Computed values

Calculations on the reaction Sc* + 3 F* + 2 Ga(NMe2)3(g) → Sc vacancy + ScF(NMe2)2(g) + 2 GaF(NMe2)2(g) at a top Sc atom (originally bonded to 5 F) on ScF₃(100) surface at its five-coordinated site (1.62 nm² slab cell) with ωB97M-V//r2SCAN+rVV10 (remark: r2SCAN+rVV10 missed its lab check on which materials etch; the vacancy's form may be peculiar to r2SCAN+rVV10) yield an overall reaction energy per atom removed of 6.70 eV.